{"formula": "La8Ir3", "sg": "R-3", "xc": "r2SCAN meta-GGA", "electron occupation of the 5d subshell per lanthanum atom": 2.1, "occupied La 5d band centre relative to EF [eV]": -1.76, "electron occupation of the 4f subshell per lanthanum atom": 0.2, "occupied La 4f band centre relative to EF [eV]": -1.99, "electron occupation of the 5d subshell per iridium atom": 7.9, "occupied Ir 5d band centre relative to EF [eV]": -2.86}
{"formula": "CaNiPdGa2", "sg": "I-4m2", "xc": "r2SCAN meta-GGA", "electron occupation of the 3d subshell per nickel atom": 8.9, "occupied Ni 3d band centre relative to EF [eV]": -1.81, "electron occupation of the 4d subshell per palladium atom": 9.3, "occupied Pd 4d band centre relative to EF [eV]": -3.74, "electron occupation of the 4s subshell per gallium atom": 1.3, "occupied Ga 4s band centre relative to EF [eV]": -6.72}
{"formula": "intermetallic La2ZnGa", "sg": "P4/mmm", "xc": "r2SCAN meta-GGA", "electron occupation of the 4s subshell per gallium atom": 1.2, "occupied Ga 4s band centre relative to EF [eV]": -5.88, "electron occupation of the 4p subshell per gallium atom": 2.0, "occupied Ga 4p band centre relative to EF [eV]": -1.38}
{"formula": "C18H14N2O6", "sg": "P-1", "xc": "r²SCAN+rVV10", "electron occupation of the 2p subshell per carbon atom": 2.7, "mean energy of the filled carbon 2p states measured from the valence band edge [eV]": -5.57, "electron occupation of the 1s subshell per hydrogen atom": 0.7, "mean energy of the filled hydrogen 1s states measured from the valence band edge [eV]": -6.02, "electron occupation of the 2p subshell per oxygen atom": 4.3, "mean energy of the filled oxygen 2p states measured from the valence band edge [eV]": -4.59}